Calculated properties

According to PBEsol, Ta2Mo2CN in I-4m2 has an E$_{f}$ of -0.5 eV/atom.

According to MACE-MPA-0 (machine-learned potential), SnSi$_{5}$ in P2/m has an E$_{f}$ of 0.1 eV/atom.

According to LAK, ordered GaAs$_{0.2}$Sb$_{0.8}$ in Cm has an E$_{f}$ of -0.3 eV/atom.

At the r²SCAN level, CoPt$_{2}$Ni in Cmmm (remark: doubtful: it includes the strain energy of another functional's geometry) shows an E$_{f}$ of -0.1 eV/atom.

At the LDA level, Sn$_{3}$SbAs$_{2}$ in Immm shows an E$_{f}$ of 0.0 eV/atom.

At the PBEsol level, FeNi2 in P2/m shows an E$_{f}$ of 0.0 eV/atom.

At the PBEsol level, a sheet of Hf$_{3}$SnS$_{6}$Se$_{2}$ shows an E$_{f}$ of -1.2 eV/atom.

According to PET-MAD-S 1.6 (machine-learned potential), Ga5Sb2P2As in Pm has an E$_{f}$ of -0.3 eV/atom.

According to PBEsol, HfNbC2 in P-6m2 (remark: doubtful: it includes the strain energy of another functional's geometry) has an E$_{f}$ of -0.7 eV/atom.

At the PET-OMAD-S (machine-learned potential) level, HfV3 in Cmmm shows an E$_{f}$ of 0.2 eV/atom.

At the vdW-DF-C09 level, La7Sc in P-6m2 (remark: doubtful: it includes the strain energy of another functional's geometry) shows an E$_{f}$ of 0.1 eV/atom.

According to PET-OMat-S (machine-learned potential), Al$_{3}$P$_{2}$As in I$\bar{4}$m2 has an E$_{f}$ of -0.6 eV/atom.

According to MACE-MPA-0 (machine-learned potential), InGa$_{5}$As$_{6}$ in Pm has an E$_{f}$ of -0.3 eV/atom.

According to PET-MAD-S 1.6 (machine-learned potential), GaAl$_{2}$H$_{9}$ in P$\bar{3}$m1 has an E$_{f}$ of 0.1 eV/atom.

At the SevenNet-l3i5 (machine-learned potential) level, Ru2IrCo in I4/mmm shows an E$_{f}$ of 0.1 eV/atom.

At the PBE level, Pt2Mo-type MoNi$_{2}$ (remark: doubtful: it includes the strain energy of another functional's geometry) shows an E$_{f}$ of -0.1 eV/atom.